compound, symmetry, system, functional, remark, result, measured
WRu2Ga, P4/mmm, -, DFT-PBEsol, -, energy of formation -0.20 eV/atom, -
In6CN2, "C2/m, no. 12", -, optB88-vdW, -, density of states within about 0.2 eV of the Fermi level 0.238 states/eV per atom, -
Rh5Fe, "P4/mmm, no. 123", external pressure of 15 GPa, r²SCAN+SOC, not the ground state, "density of states within about 0.2 eV of the Fermi level 1.125 states/eV per atom; largest spin moment on one atom 2.896 μB; largest orbital moment on one atom, in size 0.051 μB", -
BaTi2HfO6, "P4/mmm, no. 123", -, DFT-PBEsol, -, volume 11.6 Å³/atom, -
Rh2Pt4In7Sn, "Pm, no. 6", +0.8% [100] uniaxial strain, DFT-r2SCAN, -, volume 20.9 Å³/atom, -
Pt5Cu, "P4/mmm, no. 123", -, vdW-DF2, -, density of states within about 0.2 eV of the Fermi level 1.544 states/eV per atom, -
MnFeCo4Ga2, "R3m, no. 160", +1.2% (11-20) biaxial strain, DFT-r2SCAN, -, net moment 1.26 μB/atom, -
V4CuTe8, "F-43m, no. 216", -, DFT-PBEsol, -, bulk modulus 59 GPa, -
ilmenite-type CdSnO3, -, -, GW (G0W0@HSE06), -, computed band gap 3.11 eV, band gap = 3.07 eV (ilmenite)
In5AlAs6, "Pm, no. 6", -, DFT-r2SCAN, -, computed band gap 0.41 eV, -
YRhH6, "R-3m, no. 166", -3% [0001] uniaxial strain, DFT-HSE06, -, computed band gap 2.00 eV, -
Na2LiPSe4, "I-4, no. 82", -, DFT-HSE06, -, energy of formation -0.86 eV/atom, -
MnFeCo6, "Cmmm, no. 65", -, DFT-PBEsol, doubtful, lowest optical phonon at the zone centre (negative if imaginary) 146.9 cm⁻¹, -
AuBiF6, "Fm-3m, no. 225", -, SevenNet-l3i5 (machine-learned potential), -, lowest optical phonon at the zone centre (negative if imaginary) -39.48 cm⁻¹, -
Al6VCrMn8, "I4/mmm, no. 139", -, DFT-PBEsol, doubtful, bulk modulus 185 GPa, -
HfZr7C4As, "R3m, no. 160", -, LAK, doubtful: it includes the strain energy of another functional's geometry, energy of formation -0.78 eV/atom, -
AgCo4, I4/m, +3% biaxial strain in the (001) plane, EAM (force field), -, "energy relative to the unstrained cell 3.802 meV/atom; mean in-plane stress, positive in tension 1.258 GPa", -
Fe3Ni5, "P4/mmm, no. 123", external pressure of 3 GPa, DFT-PBEsol, -, density of states within about 0.2 eV of the Fermi level 0.785 states/eV per atom; spin polarisation near the Fermi level -41.25 %; largest spin moment on one atom 2.503 μB, -
PtNi3Ge4, "Pm, no. 6", -, MACE-MPA-0 (machine-learned potential), -, lowest optical phonon at the zone centre (negative if imaginary) 74.61 cm⁻¹, -
Cs2SI2Br4, I4/mmm, -, SCAN, -, mean electron mass 0.29 m_e, -
SiSe2, "P21/c, no. 14", -, HSE06+D3(BJ), doubtful: it includes the strain energy of another functional's geometry, energy of formation -0.49 eV/atom, "SiSe2 (phase not stated): formation enthalpy = -177.6 kJ/mol, or -0.6136 eV/atom (single crystal, 298.15 K, fluorine combustion calorimetry)"
HfZrPtS6, "P3m1, no. 156", -, DFT (LDA), -, energy of formation -1.37 eV/atom, -
Ti3SiC4, "P-6m2, no. 187", -, DFT-HSE06, doubtful: it includes the strain energy of another functional's geometry, energy of formation 0.21 eV/atom, -
MgZrCuRh, "P-42m, no. 111", -, DFT-PBEsol, -, lowest optical phonon at the zone centre (negative if imaginary) 44.29 cm⁻¹, -